Calculated properties

| Formula | Case | Functional | Remark | Gibbs free energy change ΔG from the free reactants to the 6th intermediate (adduct) at 25 °C [kJ/mol] | Gibbs energy of the seventh transition state relative to the separated reactants (Si-N breaks, 25 °C) [kJ/mol] | Gibbs free energy of the product complex relative to the separated reactants at 25 °C [kJ/mol] |
|---|---|---|---|---|---|---|
| aqueous cleavage of the Si-N bond of Si(NH2)2F-NHSiH3 (a cluster model of silicon nitride) by water (helped by NH4⁺) | explicit solvation by 3 further H2O, 1 mol dm⁻³ etchant, by an associative mechanism | ωB97M-V/SMD//B3LYP-D4 | this method missed its lab check | -45.3 | -26.8 | -64.3 |